Simulation summary

| Formula | Space group | Functional | Remark | Result |
|---|---|---|---|---|
| PbGeSi4N8 | I-4 | BEEF-vdW | - | average volume per atom 11.2 Å^3/atom |
| trigonal ordered SnS1.75Te0.25 | P3m1, trigonal | rVV10 | doubtful: the cells may differ in a second way, such as a distortion that only some of them made, so their differences needn't come from the stated change | density of states within about 0.4 eV of the Fermi energy 0.394 states/eV per atom |